First-principles data

## W2MoMnB4 in Pmm2
r2SCAN results
real permittivity ε′ at 633 nm: -0.95
ε″(633 nm): 24

## Hf2Sb in I4/mmm
r2SCAN results
real permittivity ε′ at 633 nm: 13
ε″(633 nm): 21

## MoFeIr2 in I4/mmm
r2SCAN results
real permittivity ε′ at 633 nm: 9.5
ε″(633 nm): 36

## Al4Si in I4/m
r2SCAN results
real permittivity ε′ at 633 nm: -56
ε″(633 nm): 36

## ScAuGa in Pnma
r2SCAN results
real permittivity ε′ at 633 nm: 1.3
ε″(633 nm): 17

## Ca3PdAl3 in C2/m
r2SCAN results
real permittivity ε′ at 633 nm: -9.9
ε″(633 nm): 12

## InNbTe2 in P-6m2
r²SCAN+rVV10 results
real permittivity ε′ at 633 nm: 7.3
ε″(633 nm): 14

## Ge2Te3 in R-3m
r²SCAN+rVV10 results
real permittivity ε′ at 633 nm: 6.9
ε″(633 nm): 14